triclinic Ge1 Si3 Ti2 Zr2 (#1) | DFT (PBEsol) | cell length a 3.677 Å | lattice parameter b 5.170 Å | unit-cell parameter c 7.281 Å
orthorhombic calcium zinc oxide CaZn3O4 (#38) | WC | cell volume per atom 13.6 A^3/atom
monoclinic Al1 As1 Ga3 In2 Sb5 (#8) | PET-OMat-S (machine-learned potential) | bulk modulus B 43 GPa
trigonal lutetium(III) fluoride (LuF3) (#164), (10-10) surface plane, t_film = 13.4 Å | DFT (PBEsol) | electron affinity (EA) 2.15 eV
monoclinic In4 S1 Se2 Te1 (#6) | HSE06+D3(BJ) | calculated bandgap energy 1.00 eV
orthorhombic zirconium disulphide (ZrS2) (#29), (100) surface plane, t_film = 6.4 Å | MACE-MPA-0+D3(BJ) (machine-learned potential) | surface energy per unit area 1.27 J/m²
BC8 elemental silicon(001) surface, 6.7 Å slab, dangling bonds saturated with H | DFT (r2SCAN) | excess energy per unit surface area vs. the bulk and free H2 molecules 0.022 J/m²
zinc blende indium monoarsenide, Ge at the As position (GeAs), 25% Ge doping | DFT (LDA) (remark: doubtful) | total magnetic moment per cell 0.363 μB | maximum local spin moment 0.033 μB
ST12 germanium | HSE06@PBE | calculated bandgap energy 0.89 eV
orthorhombic As1 Ga2 In2 P3 (#35) | HSE06@PBE | calculated bandgap energy 1.09 eV
monoclinic Ge1 N8 Sn5 (#6) | DFT (PBEsol) (remark: doubtful: the gap is so narrow that the bands may be inverted) | average electron effective mass 0.12 m₀
zinc blende ZnSe(110) surface, t_film = 11.9 Å | HSE06@PBE | calculated E_g (direct) 2.678 eV [observed: bulk ZnSe (F-43m): band gap = 2.8 eV (bulk)]
rock salt strontium monoselenide | HSE06@PBE | calculated bandgap energy 3.07 eV [observed: optical gap = 3.73 eV (NaCl type, 300 K, absorption edge)]
tetragonal Cd3 S1 Se2(100) surface (#119), t_film = 4.3 Å | DFT (r2SCAN) | surface energy per unit area 0.33 J/m²
orthorhombic intermetallic CoAuIn2 (#65) | SevenNet-0 (machine-learned potential) | enthalpy of formation 0.01 eV/atom
trigonal gallium aluminum antimonide GaAlSb2(11-20) surface (#156), t_film = 11.0 Å | r2SCAN+rVV10 | ionization potential 5.07 eV
tetragonal intermetallic CrCo2(001) surface (#139), t_film = 10.3 Å | PET-OMat-S (machine-learned potential) | surface energy per unit area 2.68 J/m²
monoclinic tantalum titanium carbide Ta3Ti2C5 (#12), Nb at the Ta position (NbTa) (site 1 of 2), 16.7% Nb doping | DFT (PBE) | electronic DOS in a window of about ±0.4 eV centered on the Fermi energy 0.300 states/eV per atom
tetragonal As2 Ga3 Sb1(100) surface (#119), t_film = 4.1 Å | r2SCAN+D3(BJ) | calculated E_g (direct) 1.188 eV
hexagonal calcium copper phosphide CaCuP(11-20) surface (#194), t_film = 4.0 Å | PET-OMat-S (machine-learned potential) | surface energy per unit area 1.02 J/m²
rhombohedral yttrium monoaluminate (YAlO3) (#167), (11-20) surface plane, t_film = 10.6 Å | DFT (r2SCAN) | calculated E_g (direct) 4.757 eV
trigonal Al2 As1 In1 P2(11-20) surface (#156), t_film = 10.0 Å | DFT (LDA) | ionization potential 5.51 eV
Nb2O5 (Cm) | DFT (PBEsol) | enthalpy of formation -2.67 eV/atom [observed: Nb2O5 (phase not stated): formation enthalpy = -462.96 kcal/mol (298 K)]
InGaSe2, neutral Se vacancy (next to 1 Ga and 2 In) in a sheet, 48-atom cell, from the pure elements | DFT (LDA) (remark: doubtful: it includes the strain energy of another functional's geometry) | formation energy E_f 1.83 eV
CsCl-type CoFe, neutral Co-on-Fe antisite defect (CoFe), supercell size: 32 atoms, chemical potential limit: Fe-rich | DFT (PBE) | formation energy E_f 0.51 eV
rhombohedral Br1 Mg2 P1(11-20) surface (#160), t_film = 12.7 Å | PBE+D3 | calculated bandgap energy 0.90 eV
chalcopyrite CGSe(110) surface (#122), t_film = 6.0 Å | rev-vdW-DF2 (remark: doubtful: it includes the strain energy of another functional's geometry) | surface energy per unit area 0.47 J/m²
orthorhombic Cr1 Na4 O8 S1 (#38) | LDA+U | cell volume per atom 12.2 A^3/atom
TaNbP2 (Pc), neutral Ta vacancy, 32-atom cell, from the pure elements | DFT (PBEsol) | formation energy E_f 4.72 eV
orthorhombic Ge2 Si2 Ti1 Zr1 (#22), neutral Zr-on-Ti antisite defect (ZrTi), relative to the pure elements, supercell of 36 atoms | DFT (PBE) | formation energy E_f -0.33 eV
orthorhombic Cd5 S1 Se4 (#44) | PBE+D3(BJ) (remark: doubtful: it includes the strain energy of another functional's geometry) | enthalpy of formation -0.57 eV/atom
tetragonal lanthanum carbide, Ba at the La position (BaLa), 1 of 8 replaced | DFT (PBE) (remark: doubtful: it includes the strain energy of another functional's geometry) | energy of substitution 1.44 eV